Simulation summary

[r2SCAN meta-GGA] Sc2SbTe in R3m, (11-20) surface, 8.1 Å film: γ_surf = 0.83 J m-2
[HSE06 hybrid DFT] KMnSbI₆ in No. 149, (11-20)-oriented surface, 3.8 Å thin film (remark: doubtful: a label or description may not fit the structure that was computed): γ_surf = 0.09 J m-2
[HSE06 hybrid DFT] beta-NaGaO₂, (010)-oriented surface, 7.2 Å thin film: γ_surf = 1.15 J m-2
[r2SCAN meta-GGA] MgZr2Au3 in P4/mmm, (110) surface, 8.7 Å film: γ_surf = 1.30 J m-2
[HSE06 hybrid DFT] Mg₄Pt₂PdAg in No. 166, (11-20)-oriented surface, 4.5 Å thin film (remark: doubtful: it includes the strain energy of another functional's geometry): γ_surf = 1.07 J m-2
[r2SCAN meta-GGA] TiRh₂Sn in No. 139, (100)-oriented surface, 4.1 Å thin film: γ_surf = 1.90 J m-2
[DFT-LDA] KCaAs in No. 129, (100)-oriented surface, 5.1 Å thin film (remark: doubtful: it includes the strain energy of another functional's geometry): γ_surf = 0.44 J m-2
[DFT-LDA] Ca₃Ag₂Zn in No. 123, (101)-oriented surface, 3.4 Å thin film (remark: doubtful: it includes the strain energy of another functional's geometry): γ_surf = 1.16 J m-2
[HSE06 hybrid DFT] MgZn4Se4Te in Imm2, (100) surface, 8.2 Å film: γ_surf = 0.34 J m-2
[PET-OMAD-S (machine-learned potential)] Pd₆AgZn₂ in No. 69, (001)-oriented surface, 12.0 Å thin film: γ_surf = 1.68 J m-2
[r2SCAN meta-GGA] ordered In₀.₂₅Al₀.₇₅P₀.₅As₀.₅ in No. 160, (11-20)-oriented surface, 8.0 Å thin film: γ_surf = 0.82 J m-2
[mBEEF] Ca₂LaIr in No. 62, (100)-oriented surface, 3.8 Å thin film (remark: doubtful: it includes the strain energy of another functional's geometry): γ_surf = 0.58 J m-2
[MACE-MPA-0 (machine-learned potential)] MnGa₃ in No. 136, (100)-oriented surface, 6.2 Å thin film: γ_surf = 1.26 J m-2
[DFT (PBEsol)] CoCu₂ in No. 10, (001)-oriented surface, 12.3 Å thin film: γ_surf = 2.17 J m-2
[DFT (PBEsol)] V₈Mo in No. 139, (100)-oriented surface, 4.5 Å thin film: γ_surf = 2.83 J m-2
[HSE06 hybrid DFT] Ag₃Cu₂ in No. 129, (101)-oriented surface, 8.4 Å thin film (remark: doubtful: it includes the strain energy of another functional's geometry): γ_surf = 1.02 J m-2